Simulation summary

1. NaCu2NiCl6 (space group P-1): HSE06 hybrid DFT theoretical least direct gap 0.14 eV
2. Na3Ba3Bi2As (space group P-62m): r²SCAN shifted to the HSE06 gap + spin-orbit coupling refractive index at 589 nm (across c) 3.73, refractive index at 589 nm (along c) 3.43